Simulation summary

According to r2SCAN+D3(BJ)-ATM, orthorhombic ZrTaN₃ (Pnma, orthorhombic) has a formation energy of -1.52 eV/atom. According to LDA (VWN), the (10-10) surface of YScPd (P-62m) (18.3 Å film) (remark: doubtful: it includes the strain energy of another functional's geometry) has a surface energy of 1.39 J/m2. At the r2SCAN level, Mo3PtS4Te4 (R3m) shows a lattice constant a of 7.180 Å, a lattice constant c of 18.42 Å, a density of 6.795 g/cm³, a mean distance to the nearest neighbour of 2.493 Å and a mean distance from S to its 3 nearest neighbours of 2.385 Å. At the HSE06 level, the (100) surface of Sc4Ge2O (I4/mmm) (4.1 Å film) shows a density of states within about 0.2 eV of the Fermi level of 1.061 states/eV per atom. At the r2SCAN level, a neutral Zr vacancy in Zr3TiIn3Se8 (R-3m) (30-atom cell) shows a density of states within about 0.4 eV of the Fermi level of 0.325 states/eV per atom. According to LDA, an I atom occupying a Cl lattice site (site 2 of 4) in monoclinic Sc₅CCl₈ (C2/m, monoclinic) (1 in 16) (remark: doubtful: it includes the strain energy of another functional's geometry) has a substitution energy of 1.43 eV. According to r2SCAN+D3(BJ), a neutral native Te interstitial in trigonal ZrTaSe₂Te₂ (P3̄m1, trigonal) (24-atom cell, from the pure elements) has a formation energy of 2.30 eV. According to PET-OMat-S (machine-learned potential), an Ag atom occupying a Sr lattice site in orthorhombic Sr₂SnO₄ (Cmce, orthorhombic) (1 in 8) has a substitution energy of 6.42 eV. At the vdW-DF level, tetragonal ScNi₂P₂ (I4/mmm, tetragonal) shows a density of states within about 0.2 eV of the Fermi level of 0.306 states/eV per atom. At the optB88-vdW level, triclinic Y₆CoBr₁₀ (P1̄, triclinic) shows a largest spin moment on one atom of 0.138 μB. At the PET-OMat-S (machine-learned potential) level, the (100) surface of W7Mo5 (C2/m) (20.0 Å film) shows a surface energy of 2.99 J/m2. At the PBEsol level, Ga substituting for Sn (site 1 of 2) in a sheet of Sn3Se4 (1 in 12) (remark: doubtful) shows a substitution energy of -0.06 eV. At the PET-OMAD-S (machine-learned potential) level, monoclinic LaAg₅Zn₇ (C2, monoclinic) shows a volume of 17.1 Å³/atom. At the PBEsol level, tetragonal CaMg₅Sc₄ (P4/mmm, tetragonal) shows a density of states within about 0.4 eV of the Fermi level of 1.065 states/eV per atom. According to r2SCAN+rVV10, the (100) surface of Ti4NbN4 (I4/m) (6.7 Å film) has a work function of 2.93 eV. According to PET-OMAD-S (machine-learned potential), rhombohedral LaY₂ScIn₄ (R3̄m, rhombohedral) has a lowest optical phonon at the zone centre (negative if imaginary) of 54.61 cm⁻¹.